Within HSE06, KRbLaYTe4 in P2/m (remark: without LO-TO splitting) is found to have a maximum zone-center phonon frequency (no LO-TO splitting) of 166 1/cm.